At the HSE06 level, KCaBiF₆ (P6̄, No. 174) shows a calculated band gap E_g of 6.89 eV.
At the r2SCAN+rVV10 level, CoCl₃ (C2/m, No. 12) (without spin polarization) shows a volume of 20.0 Å³/atom.
At the HSEsol level, Cs₂Si₂S₅ (C2/c, No. 15) shows a magnetic moment of 0.00 μ_B/atom.
At the GGA-PBE level, CrNiAs (P6̄2m, No. 189) shows a shear modulus of 61 GPa and a Young's modulus of elasticity of 158 GPa.